Simulation summary

r²SCAN gives O on the F site (OF) in tetragonal K3H2F (space group I4/mmm) (1 of 9 replaced) a total magnetization of the cell of 1 μ_B and a largest atomic spin magnetic moment of 0.922 μ_B.
optB88-vdW gives Ge on the As site (GeAs) in tetragonal BaCu6As2 (space group P4/mmm) (Ge doping level: 12.5%) an electronic density of states near the Fermi level (within about 0.4 eV) of 0.301 states/eV per atom.
N12 predicts that Rh on the Ge site (RhGe) (site 1 of 2) in trigonal Pt2Ge (space group P31m) (1 of 9 replaced) has an electronic density of states near the Fermi level (within about 0.4 eV) of 0.525 states/eV per atom.
PBEsol predicts that a (10-10)-oriented surface of trigonal Sc2Rh3Ga (space group P-3m1) (3.8 Å thin film) has a work function of 3.99 eV.
r²SCAN+D3(BJ) predicts that a two-dimensional (2D) nanosheet of monoclinic AuI (gold(I) iodide) (space group C2/m) (4 layers thick) has a VBM depth below vacuum of 4.83 eV.
PBEsol gives Cu on the Pd site (CuPd) in cubic TiPdZn2 (space group F-43m) (1 of 8 replaced) (remark: doubtful) an energy of substitution of 0.90 eV.
HISS predicts that monoclinic Ga4TeSeS2 (space group Pm) has a computed Eg of 2.19 eV.
LAK predicts that orthorhombic Rh2Sn3Pb (space group Fmm2) (remark: doubtful: it includes the strain energy of another functional's geometry) has an enthalpy of mixing ΔH_mix from the I4/mcm end members RhSn2 and RhPb2 of 20.64 meV/atom.
r²SCAN+rVV10+SOC gives monoclinic Ga5SnP2As2Sb2 (space group Cm) (well-separated dopants) (remark: doubtful: it includes the strain energy of another functional's geometry) a pair association energy (negative favors association) of -0.159 eV.
HSE06 predicts that a (110) slab of Sc2HfCu (slab thickness of about 9 Å, surface indexed in the ordered cell) has a computed Eg of 0.00 eV.
HISS gives a (010)-oriented surface of monoclinic Cu2HfS3 (space group P21/m) (7.3 Å thin film) a VBM depth below vacuum of 6.21 eV.
PBEsol gives the (100) surface of In3Ga2Te5 (space group C2/m) (10.9 Å film) an E_surf of 0.39 J/m².